{"compound": "ReMoO6", "space_group": "P4/nmm", "method": "vdW-DF-cx", "computed E_gap [eV]": 0.0}
{"compound": "K2PbCuCl6", "space_group": "Fm-3m", "method": "GGA-PBE", "remark": "doubtful", "near-Fermi-level density of states (DOS, window half-width ≈ 0.2 eV) [states/eV per atom]": 0.195}
{"compound": "tetragonal ordered PbHf0.5Zr0.5O3", "space_group": "No. 107", "method": "SevenNet-0 (machine-learned potential)", "remark": "without LO-TO splitting", "highest optical phonon frequency at Γ [1/cm]": 780}
{"compound": "monoclinic ordered Ta0.5Nb0.5N", "space_group": "No. 10", "system": "at 3 gigapascals", "method": "LDA", "length of lattice vector a [Å]": 5.335, "lattice parameter b [Å]": 3.073, "c [Å]": 7.523, "mass density [g/cm3]": 12.19, "average nearest-neighbor distance [Å]": 2.147, "d_min(Nb–first shell) [Å]": 2.175}
{"compound": "monoclinic cesium strontium chloride", "space_group": "No. 8", "system": "+1.5% [100] uniaxial strain", "method": "GGA-PBEsol", "volume per atom [Å³ per atom]": 36}
{"compound": "orthorhombic Au2Cu2In3Sn", "space_group": "No. 25", "method": "SevenNet-0 (machine-learned potential)", "remark": "without LO-TO splitting", "highest optical phonon frequency at Γ [1/cm]": 162}
{"compound": "tetragonal CoAl2", "space_group": "No. 139", "method": "GGA-PBE", "remark": "without LO-TO splitting", "highest optical phonon frequency at Γ [1/cm]": 453}
{"compound": "hexagonal AgCdN", "space_group": "No. 194", "system": "in the unit cell of AgZnN", "method": "GGA-PBE", "near-Fermi-level density of states (DOS, window half-width ≈ 0.2 eV) [states/eV per atom]": 0.266}